Calculated properties

A Zn atom (bonded to 6 O; 3.81 Å from the defect) at an O vacancy (charge 0; the missing O was bonded to 2 Ga and 2 Zn; nearest metals Ga at 1.2 Å, Ga at 1.6 Å, Zn at 2.4 Å, Zn at 2.4 Å and Zn at 3.4 Å) in Ga-Zn-O in the amorphous phase (Ga:Zn at. ratio 1:1) was studied in r²SCAN (remark: not checked against measurements; a learned potential made the glass; with the core hole its sign may differ), where its initial-state Zn 1s binding-energy shift (relative to its element's mean in the defect-free film) equals -0.59 eV and its initial-state Zn 1s binding-energy shift (relative to the same atom without the defect) equals 0.04 eV.
Within r²SCAN, a Zn atom (bonded to 4 O; 3.95 Å from the defect) at interstitial H (charge +1; as a hydroxyl; nearest metals Zn at 2.5 Å, Zn at 2.5 Å, Zn at 2.6 Å, Ga at 3.1 Å and In at 3.6 Å) in amorphous In-Ga-Zn oxide (In:Ga:Zn = 1:3:6) (remark: not checked against measurements; a learned potential made the glass; includes a lasting rearrangement of the glass; without the cell's charged background, about 0.2 eV higher per unit of positive charge; with the core hole its sign may differ) is found to have an initial-state Zn 1s binding-energy shift (relative to its element's mean in the defect-free film) of -0.08 eV and an initial-state Zn 1s binding-energy shift (relative to the same atom without the defect) of 0.13 eV.
A Zn atom (bonded to 4 O; 3.14 Å from the defect) at an O vacancy with one H 2.5 Å away (charge -1; as H on metal; the missing O was bonded to 1 Ga and 3 Zn; the metals nearest to the vacant site are Ga at 1.6 Å, Zn at 1.6 Å, Zn at 1.7 Å, Zn at 2.5 Å and Ga at 3.2 Å) in Ga-Zn-O in the amorphous phase (Ga:Zn at. ratio 1:5) was studied in r²SCAN (remark: not checked against measurements; a learned potential made the glass; metals trap two of the electrons, and in HSE06 such forms are almost never as stable as charge +1; without the cell's charged background, about 0.2 eV higher per unit of positive charge; with the core hole its sign may differ), where its initial-state Zn 1s binding-energy shift (relative to its element's mean in the defect-free film) equals -0.54 eV and its initial-state Zn 1s binding-energy shift (relative to the same atom without the defect) equals -0.46 eV.
Within r²SCAN, a Zn atom (bonded to 4 O; 3.20 Å from the defect) at an O vacancy holding one H (charge +1; as H on metal; the missing O was bonded to 2 Ga and 1 Zn; nearest metals Ga at 1.7 Å, Zn at 2.2 Å, Ga at 2.9 Å, Ga at 3.0 Å and Zn at 3.3 Å) in amorphous InGaZnO_x (In/Ga/Zn molar ratio 1/2/1) (remark: not checked against measurements; a learned potential made the glass; includes a lasting rearrangement of the glass; without the cell's charged background, about 0.2 eV higher per unit of positive charge; with the core hole its sign may differ) is found to have an initial-state Zn 1s binding-energy shift (relative to its element's mean in the defect-free film) of 0.13 eV and an initial-state Zn 1s binding-energy shift (relative to the same atom without the defect) of 0.46 eV.
Within r²SCAN, a Zn atom (bonded to 5 O; 3.51 Å from the defect) at interstitial H (charge -1; as a hydroxyl; nearest metals Zn at 2.5 Å, Zn at 2.7 Å, In at 2.8 Å, In at 2.8 Å and In at 3.0 Å) in In-Zn-O in the amorphous phase (In:Zn at. ratio 1:1) (remark: not checked against measurements; a learned potential made the glass; it may ionize in a larger cell; metals trap two of the electrons, and in HSE06 such forms are almost never as stable as charge +1; without the cell's charged background, about 0.2 eV higher per unit of positive charge; with the core hole its sign may differ) is found to have an initial-state Zn 1s binding-energy shift (relative to its element's mean in the defect-free film) of -0.19 eV and an initial-state Zn 1s binding-energy shift (relative to the same atom without the defect) of -0.11 eV.
A Zn atom (bonded to 3 O; to 4 O without the defect; 3.60 Å from the defect) at interstitial H (charge -1; as a hydroxyl; nearest metals In at 2.3 Å, Zn at 2.5 Å, In at 2.5 Å, In at 2.7 Å and Zn at 3.0 Å) in amorphous In-Ga-Zn oxide (In:Ga:Zn = 5:1:3) was studied in r²SCAN (remark: not checked against measurements; a learned potential made the glass; metals trap two of the electrons, and in HSE06 such forms are almost never as stable as charge +1; includes a lasting rearrangement of the glass; without the cell's charged background, about 0.2 eV higher per unit of positive charge; with the core hole its sign may differ), where its initial-state Zn 1s binding-energy shift (relative to its element's mean in the defect-free film) equals 0.72 eV and its initial-state Zn 1s binding-energy shift (relative to the same atom without the defect) equals 0.77 eV.
Within r²SCAN, a Zn atom (with a share of the trapped electrons; neighbours O at 1.99, 2.03 and 2.07 Å; nearest metal Ga at 2.49 Å; 1.48 Å from the defect) at an O vacancy with one H 3.6 Å away (charge -1; as H on metal; the missing O was bonded to 3 In and 1 Ga; the metals nearest to the vacant site are Zn at 1.5 Å, Ga at 1.6 Å, In at 2.5 Å, Zn at 2.8 Å and Zn at 3.5 Å) in amorphous InGaZnO_x (In/Ga/Zn molar ratio 3/1/2) (remark: not checked against measurements; a learned potential made the glass; it may ionize in a larger cell; metals trap two of the electrons, and in HSE06 such forms are almost never as stable as charge +1; without the cell's charged background, about 0.2 eV higher per unit of positive charge; with the core hole its sign may differ) is found to have an initial-state Zn 1s binding-energy shift (relative to its element's mean in the defect-free film) of 0.54 eV and an initial-state Zn 1s binding-energy shift (relative to the same atom without the defect) of 0.39 eV.
Within r²SCAN, a Zn atom (bonded to 4 O; 3.64 Å from the defect) at interstitial H (charge -1; as a hydroxyl; nearest metals Zn at 2.4 Å, In at 2.8 Å, In at 2.9 Å, In at 3.0 Å and In at 3.1 Å) in In-Zn-O in the amorphous phase (In:Zn at. ratio 2:1) (remark: not checked against measurements; a learned potential made the glass; metals trap two of the electrons, and in HSE06 such forms are almost never as stable as charge +1; without the cell's charged background, about 0.2 eV higher per unit of positive charge; with the core hole its sign may differ) is found to have an initial-state Zn 1s binding-energy shift (relative to its element's mean in the defect-free film) of 0.11 eV and an initial-state Zn 1s binding-energy shift (relative to the same atom without the defect) of 0.10 eV.
A Zn atom (bonded to 4 O; to 5 O without the defect; 3.13 Å from the defect) at an O vacancy with one H 3.0 Å away (charge -1; as H on metal; the missing O was bonded to 2 Ga and 2 Zn; the metals nearest to the vacant site are Ga at 1.1 Å, Ga at 1.7 Å, Zn at 2.5 Å, Ga at 3.2 Å and Zn at 3.4 Å) in Ga-Zn-O in the amorphous phase (Ga:Zn at. ratio 2:1) was studied in r²SCAN (remark: not checked against measurements; a learned potential made the glass; metals trap two of the electrons; includes a lasting rearrangement of the glass; without the cell's charged background, about 0.2 eV higher per unit of positive charge; with the core hole its sign may differ), where its initial-state Zn 1s binding-energy shift (relative to its element's mean in the defect-free film) equals -0.49 eV and its initial-state Zn 1s binding-energy shift (relative to the same atom without the defect) equals -0.07 eV.
A Zn atom (bonded to 3 O and 1 H; to 4 O without the defect; 1.68 Å from the defect) at an O vacancy holding one H (charge +1; as H on metal; the missing O was bonded to 1 In, 1 Ga and 2 Zn; nearest metals Zn at 1.9 Å, Zn at 2.0 Å, Ga at 2.1 Å, In at 2.4 Å and In at 3.3 Å) in amorphous InGaZnO_x (In/Ga/Zn molar ratio 2/3/1) was studied in r²SCAN (remark: not checked against measurements; a learned potential made the glass; without the cell's charged background, about 0.2 eV higher per unit of positive charge; with the core hole its sign may differ), where its initial-state Zn 1s binding-energy shift (relative to its element's mean in the defect-free film) equals 0.63 eV and its initial-state Zn 1s binding-energy shift (relative to the same atom without the defect) equals 0.77 eV.
Within r²SCAN, a Zn atom (bonded to 4 O; 3.76 Å from the defect) at an O vacancy (charge +2; the missing O was bonded to 1 Ga and 3 Zn; nearest metals Zn at 2.1 Å, Zn at 2.3 Å, Zn at 2.5 Å, Ga at 3.1 Å and Zn at 3.3 Å) in Ga-Zn-O in the amorphous phase (Ga:Zn at. ratio 1:2) (remark: not checked against measurements; a learned potential made the glass; includes a lasting rearrangement of the glass; without the cell's charged background, about 0.2 eV higher per unit of positive charge; with the core hole its sign may differ) is found to have an initial-state Zn 1s binding-energy shift (relative to its element's mean in the defect-free film) of -0.22 eV and an initial-state Zn 1s binding-energy shift (relative to the same atom without the defect) of 0.20 eV.
Within r²SCAN, a Zn atom (bonded to 4 O; 3.65 Å from the defect) at interstitial H (charge -1; as H on metal; nearest metals Zn at 1.6 Å, In at 1.9 Å, Zn at 2.7 Å, Zn at 3.0 Å and Zn at 3.1 Å) in amorphous In-Zn oxide (In:Zn = 1:3) (remark: not checked against measurements; a learned potential made the glass; usually not the lowest form at this charge; without the cell's charged background, about 0.2 eV higher per unit of positive charge; with the core hole its sign may differ) is found to have an initial-state Zn 1s binding-energy shift (relative to its element's mean in the defect-free film) of -0.29 eV and an initial-state Zn 1s binding-energy shift (relative to the same atom without the defect) of -0.16 eV.
A Zn atom (neighbours O at 1.93, 1.97 and 2.03 Å; H at 1.64 Å; nearest metal Zn at 3.12 Å; 1.64 Å from the defect) at an O vacancy holding one H (charge +1; as H on metal; the missing O was bonded to 1 In, 1 Ga and 1 Zn; nearest metals Ga at 1.8 Å, Zn at 1.9 Å, In at 2.3 Å, Ga at 3.2 Å and Ga at 3.5 Å) in amorphous InGaZnO_x (In/Ga/Zn molar ratio 3/2/1) was studied in r²SCAN (remark: not checked against measurements; a learned potential made the glass; without the cell's charged background, about 0.2 eV higher per unit of positive charge; with the core hole its sign may differ), where its initial-state Zn 1s binding-energy shift (relative to its element's mean in the defect-free film) equals 0.90 eV and its initial-state Zn 1s binding-energy shift (relative to the same atom without the defect) equals 0.59 eV.
Within r²SCAN, a Zn atom (bonded to 4 O; 2.20 Å from the defect) at an O vacancy (charge +2; the missing O was bonded to 2 In and 2 Zn; nearest metals Zn at 2.2 Å, In at 2.2 Å, Zn at 2.6 Å, In at 2.6 Å and Ga at 3.3 Å) in amorphous InGaZnO_x (In/Ga/Zn molar ratio 5/1/6) (remark: not checked against measurements; a learned potential made the glass; without the cell's charged background, about 0.2 eV higher per unit of positive charge; with the core hole its sign may differ) is found to have an initial-state Zn 1s binding-energy shift (relative to its element's mean in the defect-free film) of 0.09 eV and an initial-state Zn 1s binding-energy shift (relative to the same atom without the defect) of 0.17 eV.
A Zn atom (bonded to 4 O; 2.33 Å from the defect) at interstitial H (charge -1; as a hydroxyl; nearest metals Zn at 2.3 Å, In at 2.4 Å, Zn at 2.5 Å, Zn at 2.6 Å and In at 3.1 Å) in In-Zn-O in the amorphous phase (In:Zn at. ratio 1:2) was studied in r²SCAN (remark: not checked against measurements; a learned potential made the glass; it may ionize in a larger cell; metals trap two of the electrons, and in HSE06 such forms are almost never as stable as charge +1; includes a lasting rearrangement of the glass; without the cell's charged background, about 0.2 eV higher per unit of positive charge; with the core hole its sign may differ), where its initial-state Zn 1s binding-energy shift (relative to its element's mean in the defect-free film) equals -0.04 eV and its initial-state Zn 1s binding-energy shift (relative to the same atom without the defect) equals 0.14 eV.
A Zn atom (bonded to 4 O; 3.38 Å from the defect) at interstitial H (charge +1; as a hydroxyl; nearest metals Zn at 2.3 Å, Zn at 2.4 Å, Zn at 2.5 Å, Zn at 2.5 Å and Zn at 2.8 Å) in In-Zn-O in the amorphous phase (In:Zn at. ratio 1:5) was studied in r²SCAN (remark: not checked against measurements; a learned potential made the glass; without the cell's charged background, about 0.2 eV higher per unit of positive charge; with the core hole its sign may differ), where its initial-state Zn 1s binding-energy shift (relative to its element's mean in the defect-free film) equals 0.09 eV and its initial-state Zn 1s binding-energy shift (relative to the same atom without the defect) equals 0.13 eV.
A Zn atom (bonded to 4 O; to 5 O without the defect; 2.47 Å from the defect) at an O vacancy holding one H (charge -1; as H on metal; the missing O was bonded to 2 In and 2 Zn; nearest metals Zn at 1.7 Å, Zn at 1.9 Å, In at 2.4 Å, Zn at 2.5 Å and Ga at 3.2 Å) in amorphous InGaZnO_x (In/Ga/Zn molar ratio 3/1/1) was studied in r²SCAN (remark: not checked against measurements; a learned potential made the glass; it may ionize in a larger cell; metals trap two of the electrons, and in HSE06 such forms are almost never as stable as charge +1; includes a lasting rearrangement of the glass; without the cell's charged background, about 0.2 eV higher per unit of positive charge; with the core hole its sign may differ), where its initial-state Zn 1s binding-energy shift (relative to its element's mean in the defect-free film) equals 0.21 eV and its initial-state Zn 1s binding-energy shift (relative to the same atom without the defect) equals 0.31 eV.
A Zn atom (bonded to 4 O; 3.69 Å from the defect) at interstitial H (charge -1; as H on metal; nearest metals In at 1.8 Å, Zn at 2.4 Å, Zn at 2.5 Å, In at 2.8 Å and Zn at 3.0 Å) in amorphous In-Ga-Zn oxide (In:Ga:Zn = 2:1:3) was studied in r²SCAN (remark: not checked against measurements; a learned potential made the glass; usually not the lowest form at this charge; without the cell's charged background, about 0.2 eV higher per unit of positive charge; with the core hole its sign may differ), where its initial-state Zn 1s binding-energy shift (relative to its element's mean in the defect-free film) equals 0.41 eV and its initial-state Zn 1s binding-energy shift (relative to the same atom without the defect) equals -0.03 eV.
A Zn atom (bonded to 4 O; 2.72 Å from the defect) at interstitial H (charge -1; as H on metal; nearest metals Ga at 1.7 Å, Ga at 1.8 Å, Ga at 2.6 Å, Zn at 2.7 Å and In at 3.1 Å) in amorphous InGaZnO_x (In/Ga/Zn molar ratio 1/4/1) was studied in r²SCAN (remark: not checked against measurements; a learned potential made the glass; usually not the lowest form at this charge; without the cell's charged background, about 0.2 eV higher per unit of positive charge; with the core hole its sign may differ), where its initial-state Zn 1s binding-energy shift (relative to its element's mean in the defect-free film) equals 0.24 eV and its initial-state Zn 1s binding-energy shift (relative to the same atom without the defect) equals 0.08 eV.
Within r²SCAN, a Zn atom (bonded to 5 O; 4.00 Å from the defect) at an O vacancy holding one H (charge -1; as H on metal; the missing O was bonded to 1 In, 1 Ga and 1 Zn; nearest metals Ga at 1.8 Å, Zn at 1.9 Å, Zn at 2.5 Å, In at 2.7 Å and Ga at 3.6 Å) in amorphous InGaZnO_x (In/Ga/Zn molar ratio 2/1/2) (remark: not checked against measurements; a learned potential made the glass; it may ionize in a larger cell; metals trap two of the electrons, and in HSE06 such forms are almost never as stable as charge +1; without the cell's charged background, about 0.2 eV higher per unit of positive charge; with the core hole its sign may differ) is found to have an initial-state Zn 1s binding-energy shift (relative to its element's mean in the defect-free film) of -0.20 eV and an initial-state Zn 1s binding-energy shift (relative to the same atom without the defect) of -0.06 eV.
A Zn atom (bonded to 4 O; 2.43 Å from the defect) at an O vacancy with one H 3.8 Å away (charge -1; as H on metal; the missing O was bonded to 1 In, 1 Ga and 2 Zn; the metals nearest to the vacant site are Zn at 1.6 Å, In at 1.6 Å, Zn at 2.1 Å, Zn at 2.4 Å and Ga at 2.9 Å) in amorphous InGaZnO_x (In/Ga/Zn molar ratio 1/1/4) was studied in r²SCAN (remark: not checked against measurements; a learned potential made the glass; it may ionize in a larger cell; metals trap two of the electrons, and in HSE06 such forms are almost never as stable as charge +1; without the cell's charged background, about 0.2 eV higher per unit of positive charge; with the core hole its sign may differ), where its initial-state Zn 1s binding-energy shift (relative to its element's mean in the defect-free film) equals 0.38 eV and its initial-state Zn 1s binding-energy shift (relative to the same atom without the defect) equals 0.24 eV.